crystal; space group; theory; remark; magnetization M [Bohr magnetons per atom]
TcGe63; P-43m; r2SCAN; the magnetic order is undecided; 0.02
Th2Pd2Bi; P4/mbm; r2SCAN; -; 0.00
Hf8RuTe6; Pmmn; r2SCAN; -; 0.00
Y2Cu2Ge3; Cmcm; r2SCAN; -; 0.00
Tl2SnO3; Pnma; r2SCAN; -; 0.00
GdCu5In; Pnma; r2SCAN; the magnetic order is undecided; 1.05
Hg2Nb2O7; Fd-3m; r²SCAN+rVV10; -; 0.00
BaCuP; P63/mmc; HSE06; -; 0.00
Ir5Sn7; I4mm; r2SCAN; -; 0.00
YRh6As4; P-6m2; r2SCAN; -; 0.00
Lu6MnIn5O18; Cm; r²SCANh; the magnetic order is undecided; 0.13
BiS2; C2/m; r²SCAN+D4; -; 0.00
MnW17Se36; Amm2; HSE06+D3; the magnetic order is undecided; 0.02
Sc3GeTe2; Fddd; r2SCAN; -; 0.00
ZrGe16Si15S48; P1; r²SCAN+rVV10; -; 0.00
LaMnFeGe2; I-4m2; r2SCAN; -; 0.00
PrVO4; P21/c; r2SCAN; 4f moments left out; 0.00
Mg15TaSi16O48; Cm; r2SCAN; the magnetic order is undecided; 0.01
BaSrMgWO6; F-43m; PBEsol; -; 0.00
Cd2SeS; P3m1; HSE06+D3; -; 0.00
HfMnFe4; F-43m; r2SCAN; -; 1.92
Sc16Cu32Ga15N; Im-3m; PBEsol; -; 0.00
Cu2B2Se3S; C2; HSE06; -; 0.00
CuFeO3; P-1; r²SCAN+U+rVV10; -; 0.00